DFT results

* AlS (space group P63/mmc, No. 194): full matrix elements in PBEsol, on HSE06's bands hole mobility from full matrix elements 27 cm²/(V s)
* Li4TiO4 (space group Cmcm): r²SCAN+rVV10 bulk modulus 89 GPa